Simulation summary

At the PBEsol level, the (0001) surface of 9R Li (R-3m) (14.9 Å film) shows a surface energy of 0.6 J m-2.